DFT results

Within AM05, Ni3Ag3Sn2 in Pm, monoclinic (remark: doubtful: it includes the strain energy of another functional's geometry) is found to have a formation energy per atom of 0.00 eV atom⁻¹.

Within PBE, Co2GeSi in P4/mmm, tetragonal is found to have a formation energy per atom of -0.22 eV atom⁻¹.

ScBSb2 in Pmma, orthorhombic was studied in r2SCAN+rVV10 (remark: doubtful: it includes the strain energy of another functional's geometry), where its formation energy per atom equals 0.22 eV atom⁻¹.

Within PBEsol, ZrTi3O8 in P2/m, monoclinic is found to have a formation energy per atom of -3.20 eV atom⁻¹.

Within r2SCAN, SbAlPAs in R3m, rhombohedral is found to have a formation energy per atom of -0.13 eV atom⁻¹.

In2GeSiO7 in Cm was studied in r2SCAN (remark: doubtful: it includes the strain energy of another functional's geometry), where its formation energy per atom equals -2.19 eV atom⁻¹.

BeO in F-43m was studied in vdW-DF2, where its formation energy per atom equals -3.04 eV atom⁻¹. Experiment gives BeO (P63mc) a formation enthalpy of -611 kJ/mol (298 K).

Within PBEsol+D3(BJ), B2NP in P3m1 (remark: doubtful: it includes the strain energy of another functional's geometry) is found to have a formation energy per atom of -0.05 eV atom⁻¹.

Ga2In2PSb3 in R3m, rhombohedral was studied in PBEsol, where its formation energy per atom equals -0.05 eV atom⁻¹.

LaPb2NbO6 in Amm2, orthorhombic was studied in PBEsol (remark: doubtful: it includes the strain energy of another functional's geometry), where its formation energy per atom equals -2.24 eV atom⁻¹.

Within PBE+U, Gd3Cu4Ga7 in C2/m, monoclinic is found to have a formation energy per atom of -0.45 eV atom⁻¹.

Within MACE-MPA-0 (machine-learned potential), Pd3Co3Si2Ge in Pm, monoclinic is found to have a formation energy per atom of -0.39 eV atom⁻¹.

Within PBE, InBN2 in P-4m2, tetragonal is found to have a formation energy per atom of 0.07 eV atom⁻¹.

Within RPBE, NbWCr2N2 in P4mm, tetragonal (remark: doubtful: it includes the strain energy of another functional's geometry) is found to have a formation energy per atom of -0.33 eV atom⁻¹.

Within PW91, BaSrHfPbO6 in F-43m (remark: doubtful: it includes the strain energy of another functional's geometry) is found to have a formation energy per atom of -2.67 eV atom⁻¹.

Pb3ZrNb2O9 in Pm, monoclinic was studied in LDA, where its formation energy per atom equals -2.54 eV atom⁻¹.

Within TPSS, Sc2TaNbO8 in P2, monoclinic (remark: doubtful: it includes the strain energy of another functional's geometry) is found to have a formation energy per atom of -3.11 eV atom⁻¹.

ZrTaC2 in P4/mmm, tetragonal was studied in PBE, where its formation energy per atom equals -0.79 eV atom⁻¹.

Within PBE, Ca6SiGeO2 in Imm2, orthorhombic is found to have a formation energy per atom of -1.52 eV atom⁻¹.

K2ClBr in Cm, monoclinic was studied in PBEsol, where its formation energy per atom equals -1.91 eV atom⁻¹.

Within MACE-MPA-0 (machine-learned potential), Co4TaZrSi4 in C2/m, monoclinic is found to have a formation energy per atom of -0.66 eV atom⁻¹.

Within MACE-MPA-0 (machine-learned potential), Pb3SnHf2O9 in P4/mmm, tetragonal is found to have a formation energy per atom of -2.31 eV atom⁻¹.

PtNi3Ge4 in Pm, monoclinic was studied in PBEsol, where its formation energy per atom equals -0.40 eV atom⁻¹.

TiCoPtAl in P4mm, tetragonal was studied in MACE-MPA-0 (machine-learned potential), where its formation energy per atom equals -0.73 eV atom⁻¹.